With DFT (r2SCAN), we obtain for YRuZn2 in Pnma a formation enthalpy of -0.34 eV atom⁻¹.
With DFT (r2SCAN), we obtain for La2RuAuIn in P21/m a formation enthalpy of -0.61 eV atom⁻¹.